## tetragonal KHS [I4/m]
r2SCAN results
ρ: 1.949 g/cm³
mean nearest-neighbour distance: 1.897 angstrom
unit-cell parameter a: 7.650 angstrom
c: 8.406 angstrom
K-site bond length averaged over the 4 nearest neighbours: 2.974 angstrom
experiment: KHS (trigonal, R-3m): density 1.7 g/cm³

## monoclinic NaTl$_2$TaO$_4$ [Cm]
HSE06 results
ρ: 7.151 g/cm³
mean nearest-neighbour distance: 2.077 angstrom
unit-cell parameter a: 10.32 angstrom
b-axis lattice constant: 6.301 angstrom
c: 5.695 angstrom
conventional-cell β: 121.9 degrees